Within r²SCAN molecular dynamics, the recoil ejection of H from the surface of H:Si0.5Ge0.5(100)-2×1 with one terminal H on each of the two atoms of every dimer (single trajectory, topmost H bonded to 1 surface Ge atom and given 3.324 eV of kinetic energy along the outward normal, 1.22 nm² supercell, T = 0 K) is found to have an upward displacement of the H atom at 2.26 fs of 0.53 Å, an upward displacement of the H atom at 5.23 fs of 1.05 Å, an upward displacement of the H atom at 9.63 fs of 1.56 Å and an upward displacement of the H atom at 15.85 fs of 2.05 Å.
The recoil ejection of H from the surface of α-quartz SiO2(0001) with 9.7 geminal silanols per nm² (single trajectory, topmost H bonded to 1 surface O atom and given 7.591 eV of kinetic energy along the outward normal, 1.44 nm² supercell, T = 0 K) was studied in r²SCAN molecular dynamics, where its upward displacement of the H atom at 1.43 fs equals 0.54 Å, its upward displacement of the H atom at 2.99 fs equals 1.06 Å, its upward displacement of the H atom at 4.88 fs equals 1.55 Å, its upward displacement of the H atom at 7.6 fs equals 2.01 Å, its upward displacement of the H atom at 12.1 fs equals 2.51 Å and its upward displacement of the H atom at 17.94 fs equals 3.02 Å.